PbTi₃O₇(001)/BP(111)A heterointerface, coincidence cell 2 by r2SCAN+rVV10 with HSE06 band edges => valence offset (film less substrate) -1.85 eV, conduction offset (film less substrate) -0.511 eV
Sr₃Ti₂O₇(001)/SrS₂(001) heterointerface by r2SCAN+rVV10 with HSE06 band edges => valence offset (film less substrate) 0.455 eV, conduction offset (film less substrate) 1.53 eV
P-3m1 TiS2(0001) on Fm-3m GeTe(100) by r2SCAN+rVV10 with HSE06 band edges => valence offset (film less substrate) -0.698 eV, conduction offset (film less substrate) -0.365 eV
YI₃(0001)/CaF₂(111) heterointerface by r2SCAN+rVV10 with HSE06 band edges => valence offset (film less substrate) 2.78 eV, conduction offset (film less substrate) -3.34 eV
CdAs₂(100)/rhombohedral Al₂O₃(011̄2) heterointerface, coincidence cell 2 by r2SCAN+rVV10 with HSE06 band edges => valence offset (film less substrate) 3.94 eV, conduction offset (film less substrate) -3.34 eV
P42/nmc ZrO2(001) on I-42m Cu2HgSiTe4(110) by r2SCAN+rVV10 with HSE06 band edges => valence offset (film less substrate) -3.57 eV, conduction offset (film less substrate) 1.43 eV
tetragonal HfO₂(101)/SrF₂(111) heterointerface by r2SCAN+rVV10 with HSE06 band edges => valence offset (film less substrate) 2.52 eV, conduction offset (film less substrate) -0.244 eV
SrTiO₃(100)/TiO₂(112) [I4₁/amd] heterointerface by r2SCAN+rVV10 with HSE06 band edges => valence offset (film less substrate) 2.08 eV, conduction offset (film less substrate) 1.83 eV; vs measured: the interface of SrTiO3 with TiO2 (anatase): valence band offset = 0.2 eV (TiO2's edge is the higher)
AlSb(111)B/Mg₄Nb₂O₉(0001) heterointerface by r2SCAN+rVV10 with HSE06 band edges => valence offset (film less substrate) 4.12 eV, conduction offset (film less substrate) 0.430 eV
AuI(001)/CdGeAs₂(110) heterointerface by r2SCAN+rVV10 with HSE06 band edges => valence offset (film less substrate) -0.301 eV, conduction offset (film less substrate) 1.35 eV
SnSe₂(0001)/As₂Te₃(100) heterointerface by r2SCAN+rVV10 with HSE06 band edges => valence offset (film less substrate) -1.02 eV, conduction offset (film less substrate) -0.419 eV
RbH(100)/BaZnOS(010) heterointerface by r2SCAN+rVV10 with HSE06 band edges => valence offset (film less substrate) 0.539 eV, conduction offset (film less substrate) 1.06 eV
P63/mmc MoS2(0001) on R-3c LaAlO3(0001) by r2SCAN+rVV10 with HSE06 band edges => valence offset (film less substrate) 1.55 eV, conduction offset (film less substrate) -2.25 eV
NdOCl(001)/CaIn₂P₂(0001) heterointerface by r2SCAN+rVV10 with HSE06 band edges (remark: 4f levels left out) => valence offset (film less substrate) -3.79 eV, conduction offset (film less substrate) 1.01 eV
NaBiO₃(0001)/hexagonal MoS₂(0001) heterointerface by r2SCAN+rVV10 with HSE06 band edges => valence offset (film less substrate) -1.58 eV, conduction offset (film less substrate) -0.396 eV
MoSe₂(0001)/LaOBr(001) heterointerface by r2SCAN+rVV10 with HSE06 band edges => valence offset (film less substrate) 2.26 eV, conduction offset (film less substrate) -1.37 eV
InP(110)/NaInSe₂(101̄4) heterointerface by r2SCAN+rVV10 with HSE06 band edges => valence offset (film less substrate) 0.932 eV, conduction offset (film less substrate) 0.533 eV
AlAs(110)/MoSe₂(0001) heterointerface, coincidence cell 2 by r2SCAN+rVV10 with HSE06 band edges => valence offset (film less substrate) -0.404 eV, conduction offset (film less substrate) 0.175 eV
Nb₂O₅(001)/AlGaN₂(010) [wurtzite (10-10)] heterointerface, coincidence cell 2 by r2SCAN+rVV10 with HSE06 band edges => valence offset (film less substrate) -1.31 eV, conduction offset (film less substrate) -1.59 eV
ZnCN₂(110)/MgSe(100) heterointerface by r2SCAN+rVV10 with HSE06 band edges => valence offset (film less substrate) -1.31 eV, conduction offset (film less substrate) 1.07 eV
rhombohedral CuAlO₂(011̄2)/GaAs(110) heterointerface by r2SCAN+rVV10 with HSE06 band edges => valence offset (film less substrate) -0.952 eV, conduction offset (film less substrate) 1.24 eV
R3c BiAlO3(11-20) on P-4m2 CdZnTe2(100) [zincblende (110)] by r2SCAN+rVV10 with HSE06 band edges => valence offset (film less substrate) -2.64 eV, conduction offset (film less substrate) -0.488 eV
Ibam SiS2(010) on P4/nmm AgLaOS(001) by r2SCAN+rVV10 with HSE06 band edges => valence offset (film less substrate) -2.94 eV, conduction offset (film less substrate) -1.45 eV
MgAl₂C₂(0001)/CaSe(100) heterointerface by r2SCAN+rVV10 with HSE06 band edges => valence offset (film less substrate) 1.33 eV, conduction offset (film less substrate) 1.01 eV